Calculations on S* on Ta(110) (1.6 S/nm², most stable site) with BEEF-vdW on rescaled rev-vdW-DF2 geometries (remark: the same calculation in rev-vdW-DF2 missed its lab check on pure metals) yield a formation energy of adsorbed S from H2S(g) with H2(g) as by-product (negative means exothermic) of -3.34 eV.
With rev-vdW-DF2, we obtain for P* on Ti(0001) (1.9 P/nm², most stable site) (remark: this method missed its lab check on pure metals; magnetic, but relaxed without spin) a P chemisorption energy (gas ref. PH3 − 3/2 H2, exothermic negative) of -2.33 eV.
With RPBE-D3(0) on r2SCAN+rVV10 geometries, we obtain for one Ar atom + pristine 1L-WSe2 (1H phase, no substrate) (remark: r2SCAN+rVV10 missed its lab check on the few such cases measured) a physisorption energy (negative if bound) of -0.127 eV.